Simulation summary

Compound; Symmetry; Theory; Atomisation energy per atom calculated with AFQMC [eV atom⁻¹]; Ratio of the correlation contribution to the total cohesive energy [%]; experiment
Ca2BeN2; I4/mmm, No. 139; AFQMC on cohesion (with the RPA's size correction); 4.436; 40; -
tetragonal CsN3; -; AFQMC on cohesion (with the RPA's size correction); 3.933; 62; -
AgAsO2; C2, No. 5; AFQMC on cohesion (with the RPA's size correction); 3.748; 57; -
BeCdGe2P4; I-4, No. 82; AFQMC on cohesion (with the RPA's size correction); 3.57; 49; -
Li2Cd2O3; R-3m; AFQMC on cohesion (with the RPA's size correction); 3.55; 44; -
Ag2ZnSnS4; I-42m; AFQMC on cohesion (with the RPA's size correction); 3.32; 46; -
AgAl3As2Te2; P-4m2, No. 115; AFQMC on cohesion (with the RPA's size correction); 3.548; 43; -
galena (PbS); Fm-3m; AFQMC on cohesion (with the RPA's size correction); 3.776; 55; cohesive energy = 135.9 kcal/mol, or 2.947 eV per atom (NaCl type)
Mg2SnGeN4; Pmn2_1, No. 31; AFQMC on cohesion (with the RPA's size correction); 4.371; 48; -
ZnGeAsP; I2_12_12_1, No. 24; AFQMC on cohesion (with the RPA's size correction); 3.193; 54; -
BaAl2As2O7; R32, No. 155; AFQMC on cohesion (with the RPA's size correction); 5.44; 36.3; -
chalcopyrite ZnGeP2; I-42d; AFQMC on cohesion (with the RPA's size correction); 3.379; 52; -
TlAl(CO3)2; R-3, No. 148; AFQMC on cohesion (with the RPA's size correction); 5.608; 36; -
KGe2N3; Cmc2_1, No. 36; AFQMC on cohesion (with the RPA's size correction); 4.19; 52.5; -
GaAl2N3; Cmc2_1, No. 36; AFQMC on cohesion (with the RPA's size correction); 5.43; 37; -